We ran r²SCAN on Sm3SbO7 in Cmcm and found that its vibrational free energy at 50 K is 60 meV atom⁻¹, its vibrational free energy at 100 K is 58 meV atom⁻¹, its vibrational free energy at 200 K is 47 meV atom⁻¹, its vibrational free energy at 298 K is 29 meV atom⁻¹, its vibrational free energy at 600 K is -66 meV atom⁻¹ and its vibrational free energy at 1000 K is -247 meV atom⁻¹.

We ran r2SCAN with spin–orbit coupling on niobium trisulfide-I (remark: The undoped crystal's own electrons and holes change the coefficient by 10 μV/K or more up to 10¹⁹ per cm³ at 600 K and up to 10²⁰ at 900 K, and the second set's often at heavier doping and lower temperature too. Those values, of which some even have their sign reversed, hang on the gap, and on giving electrons and holes the same relaxation time. r2SCAN usually makes a gap too narrow. HSE06 gives these bands a gap of 1.09 eV) and found that its Seebeck coefficient S of the undoped material at 300 K along the principal axis of lowest conductivity is 519 μV K⁻¹, its Seebeck coefficient S of the undoped material at 600 K along the principal axis of lowest conductivity is 344 μV K⁻¹ and its Seebeck coefficient S of the undoped material at 900 K along the principal axis of lowest conductivity is 280 μV K⁻¹.

When CaNi2Fe(PO4)3 in Imma is calculated with r2SCAN+U, the highest phonon frequency ω_max is 1175 cm^-1, the highest zone-center longitudinal optical phonon frequency is 1167 cm^-1, the phonon band centre is 474 cm^-1, the Debye temperature from the mean phonon frequency is 910 K, the widest gap in the phonon density of states is 182 cm^-1 and the zero-point energy is 88.2 meV atom⁻¹.

When GdCu2O4 in C2/c (at T = 600 K) is calculated with r²SCAN, the lattice thermal conductivity (kL) is 6.7 W m-1 K-1, the lattice thermal conductivity κ_pure of isotopically pure material is 6.7 W m-1 K-1, the lattice thermal conductivity at a grain size of 100 nm is 4.6 W m-1 K-1, the phononic thermal diffusivity is 1.9 mm²/s, the volumetric heat capacity at constant volume is 3.48 MJ/(m³ K) and the heat-capacity-weighted anharmonic phonon linewidth as a percentage of frequency is 2.2.

When LaCoSeO6 in P312 (at 300 K) is calculated with r2SCAN+U, the force from third-order IFCs as % of that from second-order IFCs at classical thermal displacements is 12, the 100 × τ_4ph⁻¹/τ_total⁻¹ for heat-carrying modes is 4 and the percentage of κ_lat carried by phonon coherences is 2.

We ran r2SCAN+U and HSE06 on Fe5O4F8 in Cmmm and found that its vibrational frequency with the highest IR intensity is 588 cm^-1, its band strength A of the most intense IR absorption is 3308 km/mol, its total IR intensity is 11311 km/mol and its wavenumber of the highest-lying longitudinal polar phonon is 749 cm^-1.

When Fe3F8·2H2O in P-1 is calculated with r2SCAN+U and HSE06, the total (electronic + ionic) dielectric constant is 6.8.

We ran r²SCAN on Ca3RuO6 in R-3 and found that its averaged Ca self-IFC is 134 N/m, its averaged Ru self-IFC is 580 N/m and its averaged O self-IFC is 167 N/m.

When Sr6Sb2AsP in P21/c is calculated with r2SCAN+rVV10, the vibrational free energy at 50 K is 20 meV atom⁻¹, the vibrational free energy at 100 K is 12 meV atom⁻¹, the vibrational free energy at 200 K is -16 meV atom⁻¹, the vibrational free energy at 298 K is -56 meV atom⁻¹, the vibrational free energy at 600 K is -223 meV atom⁻¹ and the vibrational free energy at 1000 K is -505 meV atom⁻¹.

We ran r²SCAN on Cu6SnWS8 in F-43m and found that its maximum Pockels coefficient r_max is 1.24 pm/V, its largest EO figure of merit n³r is 24.7 pm/V, its maximum n³r/ε with ε along the applied field is 2.96 pm/V and its refr. index is 2.709.

We ran r²SCAN on MgCd3O4 in Cmmm and found that its square root of the per-axis mean-square displacement (MSD) of Mg at 0 K is 0.055 Å, its square root of the per-axis mean-square displacement (MSD) of Cd at 0 K is 0.036 Å and its square root of the per-axis mean-square displacement (MSD) of O at 0 K is 0.059 Å.

When cubic lanthanum titanium trioxide is calculated with r2SCAN+U, the minimum Ti–O interatomic distance is 1.97 Å and the minimum La–O interatomic distance is 2.79 Å.

When Rb4K2Fe2O5 in C2/m is calculated with r2SCAN+U and HSE06, the total (electronic + ionic) dielectric constant is 9.9.

We ran r²SCAN on the XPS S 2p signal of Sr2ScAlS5 in Cmc21 (reference: 2H-TaS2, in space group 194) and found that its core-level binding energy referenced to the VBM is 160.18 eV, its core-level binding energy shift is -0.63 eV, its initial-state BE shift is -1.55 eV and its screening contribution to ΔEB is 0.92 eV.

We ran r2SCAN+rVV10 on Ag2ZnGeTe4 in I-4 and found that its highest phonon frequency ω_max is 224 cm^-1, its highest zone-center longitudinal optical phonon frequency is 223 cm^-1, its phonon band centre is 115 cm^-1, its Debye temperature from the mean phonon frequency is 220 K, its widest gap in the phonon density of states is 29 cm^-1 and its zero-point energy is 21.3 meV atom⁻¹.

We ran r²SCAN on InB4O7 in Pmn21 (at 300 K) and found that its force from third-order IFCs as % of that from second-order IFCs at classical thermal displacements is 10, its 100 × τ_4ph⁻¹/τ_total⁻¹ for heat-carrying modes is 10 and its percentage of κ_lat carried by phonon coherences is 7.